With r2SCAN+SOC, we obtain for strontium yttrium niobate (Sr2YNbO6) (Fm-3m, No. 225) a spin-orbit split-off energy of 0.018 eV, a VB spin splitting of 0.00 meV, a VB spin-splitting coefficient α of 0.00 eV Å, a conduction-band split-off energy of 0.086 eV and a SOC-induced conduction-band spin splitting of 0.00 meV.